Simulation summary

| formula | case | functional | remark | result |
|---|---|---|---|---|
| wurtzite AlN co-doped with Sr (12.5% of cation sites) and Hf (12.5% of cation sites) | zero pressure, one Al36Sr6Hf6N48 SQS | r2SCAN+rVV10 | - | mean qB(Al) 2.49 e; mean qB(Hf) 2.31 e; mean qB(Sr) 1.41 e; mean qB(N) -2.33 e |
| layered hexagonal (held flat) AlN with Be on 25% of the cation sites and Sn on 25% of the cation sites | stress-free, one quasi-random Al24Be12Sn12N48 cell | r2SCAN+rVV10 | - | mean qB(Al) 2.51 e; mean qB(Be) 1.74 e; mean qB(Sn) 2.11 e; mean qB(N) -2.22 e |
| layered hexagonal (held flat) AlN with B on 8.33% of the cation sites and Gd on 8.33% of the cation sites | stress-free, one quasi-random Al40B4Gd4N48 cell | r2SCAN+rVV10 | - | mean qB(Al) 2.51 e; mean qB(B) 2.23 e; mean qB(Gd) 1.86 e; mean qB(N) -2.43 e |
| polar orthorhombic Hf0.25Zr0.75O2 (space group 29) with cation-site Al at 6.25% and compensating O vacancies on 1.56% of the O sublattice | zero pressure, one Zr23Hf7Al2O63 SQS | r2SCAN+rVV10 | - | mean qB(Al) 2.59 e; mean qB(Zr) 2.69 e; mean qB(Hf) 2.73 e; mean qB(O) -1.37 e |
| Li-Ta co-doped h-BN-like AlN (12.5% Li, 12.5% Ta of cation sites), constrained to be planar | zero pressure, one Al36Li6Ta6N48 SQS | r2SCAN+rVV10 | - | mean qB(Al) 2.52 e; mean qB(Ta) 2.55 e; mean qB(Li) 0.88 e; mean qB(N) -2.32 e |
| AlN, layered hexagonal, buckling suppressed by constraint, Zr dopant on 6.25% and compensating V_cation on 2.08% of cation sites | epitaxially strained to the (0001) plane of the wurtzite phase at +1% biaxial strain, single Al44Zr3N48 SQS | r2SCAN+rVV10 | - | mean qB(Al) 2.53 e; mean qB(Zr) 2.32 e; mean qB(N) -2.46 e |
| tetragonal P42/nmc HfO2 co-doped with Al on 6.25% of cation sites and H on 3.12% of anion sites | zero pressure, one Hf30Al2O62H2 SQS | r2SCAN+rVV10 | the tetragonal cell is distorted, and is tetragonal only on average | mean qB(Al) 2.59 e; mean qB(Hf) 2.73 e; mean qB(O) -1.38 e; mean qB(H) -0.63 e |
| layered hexagonal (held flat) AlN with Be on 4.17% of the cation sites and Ge on 4.17% of the cation sites | stress-free, one quasi-random Al44Be2Ge2N48 cell | r2SCAN+rVV10 | - | mean qB(Al) 2.53 e; mean qB(Be) 1.75 e; mean qB(Ge) 2.17 e; mean qB(N) -2.48 e |